Q: What does ωB97X-D3(BJ) give for the transition state (TS) of H2O(g) + Si(OCH3)(OSiH3)3(g) → Si(OH)(OSiH3)3(g) + CH3OH(g) (singlet path; second reactant: a molecular model of a methoxy group; surface modeled: silica)?
A: The C-O distance (forming bond) is 1.60 Å and the C-O Mayer bond order (forming bond) is 0.61.

Task: estimate the PBE0-D3(BJ) result for gaseous CH3CH(OH)CH2NCH2.
Answer: C-O distance 1.41 Å and O-H distance 0.96 Å

Q: What does ωB97X-D3(BJ) give for gaseous COCl2⁺ (doublet, cation of: carbonyl chloride)?
A: The C-O distance is 1.243 Å, the C-Cl distance (center to ligand) is 1.650 Å, the Cl-C-Cl angle is 125 degrees and the Cl-C-O angle is 117 degrees.

Task: estimate the ωB97X-D3(BJ) result for gaseous CO2⁺ (doublet, cation of: carbon dioxide).
Answer: C-O distance (center to ligand) 1.170 Å and O-C-O angle 180 degrees

Q: What does ωB97X-D3(BJ) give for the gas-phase reaction Al(CH3CH(CH3)O)(CH3)2 + Si(OCH3)(OSiH3)3 → Al(OSi(OSiH3)3)(CH3)2 + CH3CH(CH3)OCH3 (second reactant: a molecular model of a methoxy group; surface modeled: silica)?
A: The C-O distance (new bond in the second product) is 1.41 Å, the C-O Mayer bond order (new bond in the second product) is 0.94 and the Hirshfeld charge on the C at the reaction site in the second product is -0.04 e.